Simulation summary

clean Pd(111) surface, surface Pd atom (bonded to 9 Pd, and to Ti of the adsorbate; level with the adsorbate-free surface's top heavy atom; one of 3 alike) beside the adsorbed product of the step TiCl4 → TiCl3* + Cl*, coverage 0.95 per nm² by r2SCAN ΔSCF on r2SCAN+rVV10 geometries (remark: its lab check passed, but had no case like this; the product may have lower forms) -> Pd 3d5/2 core-level binding energy relative to EF (calibrated against one experimental peak) 335.45 eV, Pd 3d5/2 core-level shift with respect to the substrate line 0.37 eV, initial-state component of the Pd 3d5/2 binding energy shift with respect to the substrate line -0.04 eV, final-state (screening) contribution to the Pd 3d5/2 binding energy shift from the substrate line 0.41 eV